At the HSE06 hybrid DFT level, AgNiSr2 (space group P63/mmc) shows a density of states within about 0.2 eV of the Fermi level of 0.638 states/eV per atom.
According to r2SCAN meta-GGA, Au2Ge2Np (space group I4/mmm) (remark: not the ground state; doubtful: the cell isn't fully relaxed) has a density of states within about 0.2 eV of the Fermi level of 0.265 states/eV per atom, a spin polarisation near the Fermi level of 4.28 % and a largest spin moment on one atom of 3.973 μB.
According to rev-vdW-DF2, In3S4 (space group R-3m) has a density of states within about 0.2 eV of the Fermi level of 0.159 states/eV per atom.
At the GGA-PBEsol level, CoGe2Ni3 (space group P4mm) (+0.8% biaxial strain in the (001) plane) shows a density of states within about 0.2 eV of the Fermi level of 0.690 states/eV per atom, an energy relative to the unstrained cell of 1.201 meV/atom and a mean in-plane stress, positive in tension of 2.009 GPa.
According to r2SCAN+rVV10, Mg4IrPtAl2 (space group P-6m2) (-1% biaxial strain in the (0001) plane) has a density of states within about 0.2 eV of the Fermi level of 0.384 states/eV per atom.
At the HSE12s level, Co3Fe2MnNi2 (space group P-4m2) (remark: not the ground state) shows a density of states within about 0.2 eV of the Fermi level of 0.362 states/eV per atom, a spin polarisation near the Fermi level of -53.93 % and a largest spin moment on one atom of 3.859 μB.
At the r2SCAN+rVV10 level, Ti3MoAl2 (space group P-3m1) (+1.5% uniaxial strain along [0001]) (remark: doubtful: the average over energy may be far from the value at the Fermi level itself, and can even change the other way) shows a density of states within about 0.2 eV of the Fermi level of 0.413 states/eV per atom.
According to DFT-LDA, C2PbTa4Zn (space group P-6m2) has a density of states within about 0.2 eV of the Fermi level of 0.483 states/eV per atom.
According to WC, AlBaCuZn (space group R3m) has a density of states within about 0.2 eV of the Fermi level of 0.586 states/eV per atom and a mean Fermi velocity of 4.656 10⁵ m/s.
At the rMS-RPBEl level, Ag4Au2NiPt (space group Pm) shows a density of states within about 0.2 eV of the Fermi level of 0.479 states/eV per atom.
According to MVS, L21 Co2CrGe (-4.5% biaxial strain in the (110) plane) has a density of states within about 0.2 eV of the Fermi level of 0.551 states/eV per atom, a mean Fermi velocity of 1.892 10⁵ m/s, a spin polarisation near the Fermi level of 86.12 % and a largest spin moment on one atom of 2.280 μB.
According to SCAN, Ag4CSSr (space group P-6m2) has a density of states within about 0.2 eV of the Fermi level of 0.229 states/eV per atom.